Calculated properties

Crystal	Symmetry	Theory	Net magnetic moment [μB/atom]
CoMoN₂	P6₃/mmc	r2SCAN	0.00
AlMo₂Tc₃W	P4₂/mmc	r2SCAN	0.00
Al₃GaZn₂	P6₃/mmc	optB86b-vdW	0.00
AsBeGaTe	R3m	r²SCAN+rVV10	0.00
Hf₂N₂Y	R-3m	r2SCAN	0.00
Co2AlB2	Cmmm	r2SCAN	0.00
HgAl2SiAs4	I-4	r²SCAN+rVV10	0.00
Hf₃N₄Ti	Pm-3m	PBEsol	0.00
AuCuGeTe₄Zn	I-4	HSE06+D3	0.00
CMoN₂Ta₂	P3m1	r2SCAN	0.00
AlGe₃O₈	Immm	r2SCAN	0.00
GaKSb₄	Pnma	HSE06	0.00